Simulation summary

formula, system, functional, remark, "reaction energy of filling the O vacancy (negative if favourable) (from ½Cl2, charge 0 when empty and +1 when filled, Fermi level at the conduction band minimum) [eV]", "reaction energy of filling the O vacancy (negative if favourable) (from ½Cl2, charge +2 when empty and +1 when filled, Fermi level at the conduction band minimum) [eV]"
one Cl atom replacing one O atom in amorphous In-Ga oxide (In:Ga atomic ratio 1:2), "O site, first-shell Ga at 1.88, 1.94, 2.03 and 2.07 Å in the undefected cell", r2SCAN, a learned potential made the glass; not checked against measurements; one site in one model; includes a lasting rearrangement of the glass, -1.04, -1.10